Calculated properties

When GdAgOS in P4/nmm is calculated with r2SCAN, the enthalpy of formation is -2.15 eV atom⁻¹.
We ran r2SCAN on Ti2Pt3 in Cmcm and found that its enthalpy of formation is -1.01 eV atom⁻¹.
When C10H8ClNO2S in P-1 is calculated with mBEEF (remark: doubtful: it includes the strain energy of another functional's geometry), the enthalpy of formation is -0.15 eV atom⁻¹.
We ran PET-OMat-S (machine-learned potential) on TiIrGa5 in P4/mmm and found that its enthalpy of formation is -0.37 eV atom⁻¹.
We ran PBEsol on Hf2FeN in P6_3/mmc and found that its enthalpy of formation is -0.87 eV atom⁻¹.
We ran OFR2 on Ti3AsO2 in P-3m1 and found that its enthalpy of formation is -1.80 eV atom⁻¹.
When Zr4CrCN4 in Imm2 is calculated with N12 (remark: doubtful: it includes the strain energy of another functional's geometry), the enthalpy of formation is -1.24 eV atom⁻¹.
We ran PBEsol on Rh21CoPt2 in Immm and found that its enthalpy of formation is 0.01 eV atom⁻¹.
We ran PET-OMAD-S (machine-learned potential) on ordered GeS0.5Se0.5 in P4/mmm and found that its enthalpy of formation is -0.25 eV atom⁻¹.
We ran PET-MAD-S 1.6 (machine-learned potential) on Hf10Si6C in P-31m and found that its enthalpy of formation is -0.87 eV atom⁻¹.
When ScInPbCl6 in P312 is calculated with LDA (remark: doubtful: it includes the strain energy of another functional's geometry), the enthalpy of formation is -1.66 eV atom⁻¹.
When TaNbCo3Ni3 in Amm2 is calculated with PBEsol, the enthalpy of formation is -0.31 eV atom⁻¹.
When Ge7S6Se in R-3 is calculated with PET-MAD-S 1.6 (machine-learned potential), the enthalpy of formation is -0.17 eV atom⁻¹.
When MoIrCo in P21/m is calculated with HSE06 (remark: doubtful: it includes the strain energy of another functional's geometry), the enthalpy of formation is 0.13 eV atom⁻¹.
We ran SevenNet-0 (machine-learned potential) on NpCl4 in I4_1/amd and found that its enthalpy of formation is -1.68 eV atom⁻¹. In experiments on NpCl4 (I41/amd), the formation enthalpy is -984 kJ/mol (single crystal, 298 K).
When CrTi5HfN7 in R3m is calculated with PBEsol, the enthalpy of formation is -1.70 eV atom⁻¹.
When AuLi4 in I4/m is calculated with r2SCAN, the enthalpy of formation is -0.32 eV atom⁻¹.
We ran LDA on SiC in P3m1 and found that its enthalpy of formation is -0.27 eV atom⁻¹. In experiments on SiC (cubic, beta, F-43m), the formation enthalpy is -65.3 kJ/mol (298.15 K).
We ran PBEsol on Cd2WMoN4 in P-6m2 and found that its enthalpy of formation is -0.18 eV atom⁻¹.
When Ga4AlAsN6 in R3 is calculated with LDA (remark: doubtful: it includes the strain energy of another functional's geometry), the enthalpy of formation is -0.56 eV atom⁻¹.
When Rh2ZnAuBi8 in I4/mmm is calculated with PET-OMat-S (machine-learned potential), the enthalpy of formation is -0.07 eV atom⁻¹.
When Sb2O3 in Pmmn is calculated with r2SCAN+rVV10 (remark: doubtful: it includes the strain energy of another functional's geometry), the enthalpy of formation is -1.30 eV atom⁻¹. Experimentally, Sb2O3 (phase not stated) has a formation enthalpy of -164.9 kcal/mol, or -1.43 eV/atom (298 K).
We ran r2SCAN on Au3In in I4/mmm and found that its enthalpy of formation is -0.14 eV atom⁻¹.
When LiPt4Ni2Pd2 in Imm2 is calculated with r2SCAN, the enthalpy of formation is -0.15 eV atom⁻¹.
When MgAg5 in P-62m is calculated with HSE06 (remark: doubtful: it includes the strain energy of another functional's geometry), the enthalpy of formation is -0.10 eV atom⁻¹.
We ran PBEsol on Mg4LaGe3 in P4/mmm and found that its enthalpy of formation is -0.44 eV atom⁻¹.
When Mn3Co4Ga in P4/mmm is calculated with PBEsol, the enthalpy of formation is -0.12 eV atom⁻¹.
We ran r2SCAN on BaSrPb2Zn2N4 in Amm2 and found that its enthalpy of formation is -0.12 eV atom⁻¹.
We ran r2SCAN on GdRhGa in P-62m (remark: doubtful: it includes the strain energy of another functional's geometry) and found that its enthalpy of formation is -0.87 eV atom⁻¹.
When Y4LuP5 in I4/m is calculated with r2SCAN, the enthalpy of formation is -1.87 eV atom⁻¹.
We ran LDA on KNi2S2 in I4/mmm (remark: doubtful: it includes the strain energy of another functional's geometry) and found that its enthalpy of formation is -0.74 eV atom⁻¹.
We ran HSE06 on Sn8Bi2AsP3 in Pm (remark: doubtful: it includes the strain energy of another functional's geometry) and found that its enthalpy of formation is 0.09 eV atom⁻¹.